{"compound": "boron nitride (BN)", "space_group": "F-43m, #216", "system": "(1 1 1) surface, 18.8 Å slab with stepped termination, surface cell a = 5.11 Å, b = 5.11 Å, γ = 60°, one of its two surfaces, outermost N site", "method": "r²SCAN", "remark": "may depend on the slab's thickness; the slab has begun to turn into another phase", "partial charge from Bader analysis [e]": -2.27, "minimum N-B distance [angstrom]": 1.453}
{"compound": "indium arsenide (InAs)", "space_group": "F-43m, #216", "system": "(1 0 0) surface, In atom 1.82 Å beneath the outermost atom of a slab with a stepped cut, thickness 18.3 Å, in-plane cell 6.11 Å × 6.11 Å", "method": "r²SCAN", "remark": "the clean faces are a reconstruction, which may need heat to form; may depend on the slab's thickness", "partial charge from Bader analysis [e]": 0.75, "minimum In-As distance [angstrom]": 2.655}
{"compound": "CoAl", "space_group": "Pm-3m", "system": "(111) surface, 16.3 Å slab, with a stepped cut in a cell of 3.99 × 6.91 Å, for the Al atom 0.57 Å below the outermost atom", "method": "r²SCAN", "partial charge from Bader analysis [e]": 1.46, "minimum Al-Co distance [angstrom]": 2.401}
{"compound": "lead telluride (PbTe)", "space_group": "Fm-3m, #225", "system": "(1 1 1) surface, Te atom 1.46 Å beneath the outermost atom of a slab with a stepped cut, thickness 18.9 Å, in-plane cell 4.62 Å × 8.00 Å", "method": "r²SCAN", "remark": "may depend on the slab's thickness", "partial charge from Bader analysis [e]": -0.68, "minimum Te-Pb distance [angstrom]": 2.956}
{"compound": "aluminum nitride (AlN)", "space_group": "P63mc, #186", "system": "(01-12) surface, N atom lying 1.58 Å under the outermost atom on one side of a 18.3 Å wurtzite slab, cut with steps in a 6.21 Å × 7.96 Å cell of angle 67°", "method": "r²SCAN", "remark": "may depend on the slab's thickness", "partial charge from Bader analysis [e]": -2.35, "minimum N-Al distance [angstrom]": 1.765}
{"compound": "tantalum nitride (TaN)", "space_group": "P-6m2, #187", "system": "(11-20) surface, WC-type structure, 16.1 Å thick slab, stepped surface, 2.88 × 10.17 Å cell, one of the two faces, Ta atom 1.76 Å below the topmost atom", "method": "r²SCAN", "remark": "r2SCAN probably overstates the clean faces' magnetism", "partial charge from Bader analysis [e]": 2.06, "minimum Ta-N distance [angstrom]": 2.125, "on-site magnetic moment m [μ_B]": 0.00}
{"compound": "aluminum arsenide (AlAs)", "space_group": "F-43m, #216", "system": "(1 1 1) surface, As atom 0.06 Å beneath the outermost atom on one side of a stepped slab, thickness 19.7 Å, in-plane cell 8.03 Å × 8.03 Å, cell angle 60°", "method": "r²SCAN", "remark": "may depend on the slab's thickness", "partial charge from Bader analysis [e]": -2.02, "minimum As-Al distance [angstrom]": 2.495}
{"compound": "Si", "space_group": "Fd-3m", "system": "(310) surface, 18.1 Å slab, with a stepped cut in a cell of 10.18 × 10.18 Å at 115°, on one of the slab's two faces, for the Si atom 0.64 Å below the outermost atom", "method": "r²SCAN", "partial charge from Bader analysis [e]": 0.02, "minimum Si-Si distance [angstrom]": 2.413}